Simulation summary

Calculations on the reactant complex of the gas-phase oxidative addition RhCp(CO) + PH3 → RhH(PH2)Cp(CO) (in the singlet electronic state) with ωB97X-D3(BJ) yield an interatomic distance R(P-H) for the bond cleaved during the reaction of 1.41 angstrom, a Mayer bond order of the P–H bond broken in the reaction of 0.93, a Rh–P distance (bond formed in the reaction) of 2.20 angstrom, a Mayer bond index of the Rh-P bond that the reaction creates of 0.93, a Rh–H distance (bond formed in the reaction) of 3.15 angstrom and a Mayer bond index of the Rh-H bond that the reaction creates of 0.00. Calculations on the gas-phase oxidative addition TaHCp2 + PH3 → TaH2(PH2)Cp2 with ωB97X-D3(BJ) yield an internuclear distance R(P-H) of the ruptured bond in the reaction product of 2.40 angstrom, a Mayer bond order between the formerly bonded P and H atoms in the product of 0.04, a r_Ta–P (new bond, product geometry) of 2.56 angstrom, a BO_Mayer(Ta–P) of the new bond in the product of 1.05, a r_Ta–H (new bond, product geometry) of 1.75 angstrom and a BO_Mayer(Ta–H) of the new bond in the product of 0.85.